Computed values

| Formula | System | Theory | Remark | Result |
|---|---|---|---|---|
| HBr adsorbate on Ge(110) with a complete Ge–H termination layer | undissociated, 0.74 molecules/nm² | HSE06-D3//r2SCAN+rVV10 | not checked against measurements | energy of adsorption, negative when adsorption is favorable -0.22 eV |
| F* on Si-terminated PtSi(011), axes b < a < c, pre-covered by 5.1 F*/nm² | lateral cell area: 1.58 nm² | r2SCAN+rVV10//rev-vdW-DF2 | the same calculation in rev-vdW-DF2 missed its lab check on clean surfaces; the surface itself rearranges | E_ad (negative = bound) -4.62 eV; ΔΔE_ads vs. clean surface (positive = weaker binding) 1.08 eV |
| AlEt3 adsorbed on hydroxylated bixbyite In2O3(111), with 3.4 bridging OH per nm² | undissociated, 0.56 molecules/nm² | r2SCAN+rVV10 | not checked against measurements; counts from the monomer, though the vapour can be largely dimers; at best metastable, as a reacted form is lower in r2SCAN+rVV10 | energy of adsorption, negative when adsorption is favorable -2.29 eV |
| adsorbed Si3H8 on the Si-terminated tetragonal-phase MoSi2(112) slab with a preadsorbed (CH3)3CN coverage of 2.4 nm⁻² | lateral cell area: 1.65 nm² | RPBE//rev-vdW-DF2 | the same calculation in rev-vdW-DF2 missed its lab check on clean surfaces | E_ad (negative = bound) 0.27 eV |
| SiH3(NMe2) adsorbed on GaAs(110), with one OH on each top Ga and one H on each top As | undissociated, 0.74 molecules/nm² | rev-vdW-DF2//r2SCAN+rVV10 | not checked against measurements; the surface is metastable, as it has a lower form; a bond of the surface opens | energy of adsorption, negative when adsorption is favorable -0.64 eV |
| NH3 on the mixed aluminum/ruthenium-terminated RuAl (110) surface | - | rev-vdW-DF2 | this method missed its lab check | E_ad (negative = bound) -1.07 eV |
| GaMe3 adsorbed on zinc-blende ZnS(110), with one H2S for each top Zn, a third of them split into SH and H | undissociated, 0.82 molecules/nm² | ωB97M-V//r2SCAN+rVV10 | not checked against measurements | energy of adsorption, negative when adsorption is favorable -0.81 eV |
| O3 on Cl/Ru(0001) at an Cl precoverage of 5.9 atoms/nm² | lateral cell area: 1.02 nm² | rev-vdW-DF2 | this method missed its lab check on clean surfaces; an adsorbed state may be short-lived; it may split as it lands | E_ad (negative = bound) -2.84 eV |